First-principles data

Q: What does HSE06 hybrid DFT give for As2O3 (Pnn2)?
A: The computed E_g (direct) is 5.34 eV and the computed band gap with SOC is 5.24 eV.
In experiments on As2O3 (monoclinic, P21/c), the band gap is 4.0 eV. In experiments on As2O3 (phase not stated), the band gap is 4.0 eV.

Task: estimate the r2SCANh result for CuZn7Al7GeP8S8 (R3m).
Answer: computed E_g (direct) 1.69 eV, computed band gap with SOC 1.68 eV and ΔE vs. competing phases 16 meV/atom

Q: What does r2SCAN meta-GGA give for AcBrS (R-3m, no. 166)?
A: The computed E_g (direct) is 3.66 eV.

Q: What does HSE06 hybrid DFT give for B2BeO4 (P1, no. 1)?
A: The computed E_g (direct) is 9.79 eV.

Q: What does r2SCANh give for La7SnTa7MoO32 (P1)?
A: The computed E_g (direct) is 1.93 eV, the computed band gap with SOC is 1.87 eV, the crystallographic density D_x is 7.47 g cm⁻³ and the ΔE vs. competing phases is 47 meV/atom.

Q: What does HSE06 hybrid DFT give for F2Mg7O6 (P-3m1, no. 164)?
A: The computed E_g (direct) is 6.62 eV.

Task: estimate the HSE06 hybrid DFT result for Cu2NiFeS4 (P-42m).
Answer: computed E_g (direct) 0.70 eV

Task: estimate the r2SCAN+D4 result for graphane (CH) (P-3m1, no. 164).
Answer: computed E_g (direct) 3.87 eV

Q: What does HSE06 hybrid DFT give for Ba3O26Si4Ta6 (P-62m, no. 189)?
A: The computed E_g (direct) is 4.65 eV.

Task: estimate the HSE06 hybrid DFT result for Al3BaLiN4 (P-1, no. 2).
Answer: computed E_g (direct) 3.76 eV

Task: estimate the r2SCAN+rVV10 result for Bi4O18Sb2Sr3 (P321, no. 150).
Answer: computed E_g (direct) 2.16 eV

Q: What does HSE06 hybrid DFT give for B2F14NiZn2 (R-3, no. 148)?
A: The computed E_g (direct) is 3.25 eV.